1. K2PdS2 (100) [Immm, no. 71], thickness t = 7.2 Å: r2SCAN+D3(BJ) E_vac − E_CBM 2.3 eV
2. Te (010) [P2_12_12_1, no. 19], thickness t = 4.2 Å: HISS+SOC E_vac − E_CBM 4.2 eV; vs experiment: Te (P3121): electron affinity = 4.6 eV
3. InAl4As3Sb2 (100) [C2, no. 5], thickness t = 14.1 Å: r²SCAN (remark: doubtful: this method may have relaxed the cell to another structure than the given one) E_vac − E_CBM 4.6 eV
4. Cs2LuAgF6 [Fm-3m], (110) surface, 12.9 Å film: r²SCAN E_vac − E_CBM 3.0 eV
5. SbSeCl [P2_1/m, no. 11], two-dimensional crystal, 2L: EV93 E_vac − E_CBM 4.4 eV
6. ScGaN2 [C2/m], (010) surface, 7.7 Å film: r²SCAN (remark: doubtful: the cell's symmetry or starting geometry may have kept it from a lower structure) E_vac − E_CBM 3.6 eV
7. PbAl2TiO6 (001) [C2/c, no. 15], thickness t = 11.1 Å: HSE06 E_vac − E_CBM 3.0 eV
8. Pt3TeS2Se3 [Cm], sheet, 2 layers: BEEF-vdW (remark: doubtful) E_vac − E_CBM 4.5 eV
9. ScAlO3 perovskite (100), thickness t = 5.2 Å: HSE06 E_vac − E_CBM 2.3 eV
10. Sr3GeO [Pnma], (100) surface, 3.5 Å film: r2SCAN+D3(BJ)-ATM E_vac − E_CBM 2.3 eV
11. SrGeV2O8 (100) [C2/m, no. 12], thickness t = 12.6 Å: HSEsol E_vac − E_CBM 4.9 eV
12. FrLiPo [P4/nmm], (100) surface, 7.7 Å film: PBEsol E_vac − E_CBM 2.6 eV
13. LiGaO2 (110) [I-42d, no. 122], thickness t = 7.9 Å: r2SCAN+D3(BJ)-ATM E_vac − E_CBM 3.3 eV
14. NaCrSe2 [R3m], (11-20) surface, 7.4 Å film: r²SCAN E_vac − E_CBM 4.2 eV
15. CaSn2Te3 [P-3m1], (10-10) surface, 11.6 Å film: r2SCAN+rVV10 E_vac − E_CBM 4.2 eV
16. BaCaCdPAs (010) [Cmc2_1, no. 36], thickness t = 8.6 Å: HSE12s E_vac − E_CBM 1.5 eV